- CH₃CH₂OH* → CH₃CH₂O* + H* on Ir(111) with 1.9 hfac ligands per nm² preadsorbed, 1.61 nm² cell, hfac: hexafluoroacetylacetonate: rev-vdW-DF2 breaking O-H bond distance at the TS 1.47 Å, modulus of the imaginary harmonic frequency of the transition structure on a rigid slab 907 cm⁻¹, q_ads(TS), net Bader charge -0.11 e, ΔZPE‡ (forward) -0.21 eV